Simulation summary

Formula & Space group & Case & Theory & Remark & Result \\
\hline
amorphous gallium zinc oxide with an atomic Ga:Zn ratio of 1:2 & - & Ga atom (bonded to 4 O at 1.84 to 1.89 Å), defect-free quenched configuration #6 & HSE06 on r2SCAN geometries & such values missed their lab check; a learned potential made the glass & NQCC C_Q for Ga-71 17.4 MHz \\
WC (tungsten monocarbide) & P-6m2, No. 187 & B bound to the W vacancy & r²SCAN & not checked against measurements & base-10 logarithm of the number of vacancies per host atom needed to bind half of the boron atoms at 100 °C -26.4; base-10 logarithm of the number of vacancies per host atom needed to bind half of the boron atoms at 400 °C -15.3; base-10 logarithm of the number of vacancies per host atom needed to bind half of the boron atoms at 800 °C -10.1 \\
diamond cubic elemental silicon & Fd-3m, No. 227 & substitutional Sn neighboring substitutional Au, charge 0, spin 1/2, about Cs symmetry, nucleus: Si with 4 Si at 2.36 to 2.37 Å, 3.82 Å from the atom with the most spin, mean of 2 alike & r2SCAN on HSE06 geometries & the isotropic part lacks core polarization & Si-29 contact hyperfine constant -13.5 MHz; anisotropic HF interaction constant b for ²⁹Si (defined by A∥ = a + 2b) -2.60 MHz \\
amorphous gallium zinc oxide with an atomic Ga:Zn ratio of 1:1 & - & O atom (neighbours Ga at 1.82 Å (which has 4 O), Zn at 1.89 Å (3 O), Ga at 1.89 Å (4 O); 2.89 Å from the defect) at an O vacancy (charge +2; the missing O was bonded to 2 Ga and 2 Zn; nearest metals Ga at 1.9 Å, Zn at 2.2 Å, Zn at 2.3 Å, Ga at 3.3 Å and Zn at 3.6 Å) & LAK ΔSCF on r2SCAN geometries & not checked against measurements; a learned potential made the glass; includes a lasting rearrangement of the glass; without the cell's charged background, about 0.2 eV higher per unit of positive charge & ΔE$_B$(O 1s) with respect to the pristine-film O average 0.52 eV \\
amorphous In-Ga-Zn oxide (In:Ga:Zn = 5:1:3) & - & O atom (bonded to 3 In and 1 Zn at 2.01 to 2.27 Å), defect-free, quenched sample 6 & HSE06 on r2SCAN geometries & such values missed their lab check; a learned potential made the glass & C_Q(¹⁷O) -2.93 MHz \\
substitutional Ga on the Mo site in freestanding 2H-MoSe$_2$ monolayer & - & - & HSE & may be a broken-symmetry spin state; such sites, shapes and spins missed their lab check & net spin magnetic moment (q = -2) 1 μB \\
amorphous HfO2 with 6.7 F per nm² & - & O atom (bonded to C, and to Hf of the surface; accepting an H bond from O) of intact adsorbed acetylacetone (enol), coverage 0.84 per nm² & PBEsol ΔSCF on r2SCAN+rVV10 geometries & its lab check passed, but had no case like this; one small patch, and a learned potential made the glass; the surface is metastable, as it has a lower form & binding energy E$_b$ of the oxygen 1s level with respect to the vacuum level of the surface without adsorbates (calibrated to one measured line) 538.41 eV; O 1s chemical shift referenced to the substrate's own O 1s line 2.63 eV \\
wurtzite beryllium monoxide & P6$_3$mc, No. 186 & Re-on-Be substitution & DD-RSH-CAM & a further charge may be stable & lowest charge state that is stable -5 e \\
low-cristobalite SiO$_2$(101) carrying 4.9 single silanol (≡Si–OH) sites per nm² & - & etch step (*O)SiF3 + FNO(g) → *ONO + SiF4(g) (FNO breaking the last Si-O back bond; once the site has reacted with 2 HF), in-plane cell area of 1.63 nm² & rev-vdW-DF2//r2SCAN+rVV10 & r2SCAN+rVV10 missed its lab check on barriers; a lower path may exist; the saddle may be that of another motion & activation energy from the adsorbed state 0.63 eV; energy of the transition state with respect to the infinitely separated reactants 0.13 eV; E$_a$,rev (from adsorbed products) 0.34 eV \\
ordered In$_{0.25}$Al$_{0.75}$As & P-43m, No. 215 & Zr-on-In substitution, ordered structure, atoms exchanged with the bulk elements & r2SCAN with HSE06 band edges & not checked against measurements & formation energy (E$_F$ = E$_g$/2) 0.24 eV; stable charge state q at midgap E$_F$ 1 e \\
tin-doped ZrO$_2$ in the polar Pca2_1 phase, Sn on 6.25% of cation sites & - & (111) layer under equibiaxial strain of +2%, one Zr$_{30}$Sn$_2$O$_{64}$ special quasi-random cell, domain-wall-free polarization reversal through the tetragonal phase & r2SCAN+rVV10 & - & mean anion travel with respect to the cation sublattice 0.493 Å; path-averaged dynamical charge of the anion -1.94 e \\
BN & F-43m & S on N's site next to Si on B's site, in its lowest form at each charge & DD-r2SCAN & the pair may not be bound; not checked against measurements & charge-state +1 relaxation volume, Fermi level pinned to the valence band edge 16.8 Å³; relaxation volume in charge state +1 with the Fermi level at the conduction band minimum 17.4 Å³; biaxial strain coefficient of the formation energy ((001) plane, tensile strain positive) in charge state +1, Fermi energy at the valence-band maximum -677 meV/%; rate of change of the formation energy with uniaxial-stress tensile strain along [110], q = +1, Fermi energy at the valence band edge, lowest value over orientations -371 meV/%; maximum strain derivative of the defect formation energy over orientations, uniaxial tension along [110], charge state +1, Fermi level at the VBM -312 meV/% \\
β-PbF$_2$(111) slab & - & reaction PbCl* + F* → Pb vacancy + PbFCl(g) at a top Pb atom (originally bonded to 7 F), cell area 1.35 nm² & rev-vdW-DF2//r2SCAN+rVV10 & not checked against measurements; may include a rearrangement of the surface; the vacancy's form may be peculiar to r2SCAN+rVV10 & energy change on desorption of the etch product 2.85 eV \\
ordered Hf$_{0.5}$Zr$_{0.5}$O$_2$ & Pc, No. 7 & Sc-on-Hf substitution, net spin moment: 2 μB for charge +1, 1 μB for charge 0 & r²SCAN & the same atoms are lower as another defect; one charge would lose its carrier to a band; the host also self-traps holes; such energies were too low in their lab check & Franck-Condon photoionization energy for hole release from charge +1 0.73 eV \\
wurtzite gallium mononitride & - & interstitial Zn atom, neutral defects, 1 × 10²⁰ cm⁻³, directionally averaged & r2SCAN + T-matrix and Boltzmann transport & this method missed its lab check & thermal conductivity (lattice part, 200 K) 145 W/m·K; thermal conductivity (lattice part, 400 K) 78.8 W/m·K; thermal conductivity (lattice part, 600 K) 57.6 W/m·K \\
clean TiN(100) & - & surface N atom (bonded to 5 Ti, and to W of the adsorbate; level with the adsorbate-free surface's top heavy atom) beside the adsorbed product of the step WF6 → WF5* + F*, at a coverage of 0.86/nm² & r2SCAN ΔSCF on r2SCAN+rVV10 geometries & its lab check passed, but had no case like this; the program warned about the relaxation's electronic state; the product may have lower forms & E$_B$(N 1s) (E$_F$ = 0, calibrated to one experimental line) 397.81 eV; N 1s chemical shift referenced to the substrate's own N 1s line 0.59 eV; N 1s BE shift from the substrate line (initial-state part only) 0.52 eV; relaxation contribution to the N 1s chemical shift with respect to the substrate peak 0.07 eV \\
wurtzite aluminium nitride & P6$_3$mc, No. 186 & O-on-N substitution neighboring a Hf-on-Al substitution, charge +1, spin 1/2, about C1 symmetry, nucleus: Al with 4 N at 1.88 to 1.90 Å, 5.32 Å from the atom with the most spin & HSE & - & ²⁷Al C$_Q$ 1.75 MHz; EFG asymmetry parameter η 0.11; site spin magnetisation (Voronoi-cell integration) 0.010 electrons; s-orbital spin population in the atom's PAW sphere 0.003 electrons; local p-channel spin population (PAW-sphere projection) 0.003 electrons; d-orbital spin population in the atom's PAW sphere 0.001 electrons \\
a single Sn adatom on monolayer WS2 & - & - & rev-vdW-DF2 & the same calculation in r2SCAN+rVV10 missed its lab check on metal adatoms & adsorption energy relative to the free atom (negative = bound) -1.035 eV \\
adsorbed Si$_3$H$_8$ splitting into adsorbed SiH$_3$SiH$_2$ and adsorbed SiH$_3$ on the Si-terminated (111) facet of CoSi$_2$, precovered with 1.8 PF$_3$ nm⁻² & - & A = 1.12 nm² & harmonic transition-state theory on r2SCAN+rVV10//rev-vdW-DF2 & the same calculation in rev-vdW-DF2 missed its lab check on clean surfaces' barriers; an adsorbed state may be short-lived & log₁₀(k_−1/s⁻¹), reverse step, per site with θ = 1 for each reacting adsorbate, T = 300 °C -9.6 \\
bare Ir(111) surface & - & loss peak (mostly the C-H stretch of CH3 bonded to N; the highest in wavenumber of 3 such) in the infrared difference spectrum (after less before, reacting groups only, field normal to the surface, 20 cm-1 line width) of the step NMe2* + H* → HNMe2 (earlier: HNMe2 dissociates at a bond to H), simulation cell of 1.0 nm² & r2SCAN+rVV10 & such values missed their lab check in r2SCAN+rVV10; the product may have lower forms & harmonic normal-mode frequency 3011 cm⁻¹ \\
Au & Fm-3m & free-standing 1.19 nm thick (111) film, 5 atomic layers, with 6.8 N atoms/nm² adsorbed in an ordered layer on the top face & r²SCAN & the adsorbed layer is unstable against desorbing as molecules & relaxed interlayer spacing d_1,2 (layers numbered from the top) 2.447 Å; relaxed interlayer spacing d_2,3 (layers numbered from the top) 2.373 Å; relaxed interlayer spacing d_3,4 (layers numbered from the top) 2.371 Å \\
gas-phase reaction TiCpH3 → TiCpH2 + H & - & - & a collision-limit estimate on CCSD(T)//PBE0-D3(BJ) & not checked against measurements & log₁₀ of the upper-bound high-pressure-limit rate coefficient in s⁻¹ at 200 °C -10.3; log₁₀ of the upper-bound high-pressure-limit rate coefficient in s⁻¹ at 300 °C -5.6; log₁₀ of the upper-bound high-pressure-limit rate coefficient in s⁻¹ at 400 °C -2.2 \\
bare W(110) & - & F atom (bonded to 3 W of the surface; one of 2 alike) of reacted SF4 (split into S (on W) and 4 × F (on W)), coverage 0.88 per nm² & r2SCAN ΔSCF on r2SCAN+rVV10 geometries & not checked against measurements; other products may be lower & ΔE$_B$(F 1s) + Φ(adsorbate-free surface), relative to the average over 4 F bonded to S in gaseous SF$_4$ -4.08 eV; initial-state part of the F 1s shift (relative to F bonded to S in gaseous SF4, a mean over 4 such atoms, after adding the adsorbate-free surface's work function) -0.31 eV; final-state (screening) part of the F 1s shift (relative to F bonded to S in gaseous SF4, a mean over 4 such atoms, after adding the adsorbate-free surface's work function) -3.77 eV \\
antiferrodistortive strontium titanium oxide & - & Re-on-Ti substitution, charge +1, spin 1, about C1 symmetry, nucleus: Ti with 6 O at 1.90 to 2.00 Å, 3.91 Å from the atom with the most spin & r2SCAN on HSE06 geometries & some of the distortion may be the host's own & site spin magnetisation (Voronoi-cell integration) 0.055 electrons \\